First-principles data

* (110)-oriented tetragonal TiNb₄Mo₅ surface (space group P4/mmm), slab thickness = 4.5 Å: HSE06 WF 4.5 eV